Simulation summary

With HSE06, we obtain for Ba3Mg2As4 in C2/m a computed E$_{gap}$ of 0.20 eV.

Calculations on Ti$_{7}$C$_{3}$N$_{4}$ in R$\bar{3}$m, #166 with AM05 yield an electronic density of states near the Fermi level (within about 0.4 eV) of 0.331 states/eV per atom.